{"formula": "Cd2SSe", "sg": "#26", "xc": "r2SCAN", "frequency of the lowest Γ-point optical mode (negative values denote imaginary frequencies) [cm-1]": 35.10, "direction-averaged lattice contribution to the thermal conductivity at 300 K [W/mK]": 7.923, "κ_l,avg (300 K, no isotope scattering) [W/mK]": 8.095}